Simulation summary

- Ge8 S1 Se3 Sn4 Te8 (No. 156): RPBE (remark: doubtful: it includes the strain energy of another functional's geometry) enthalpy of mixing ΔH_mix from the P3m1 end members SnGe2SeTe2 and SnGe2STe2 0.138 meV/atom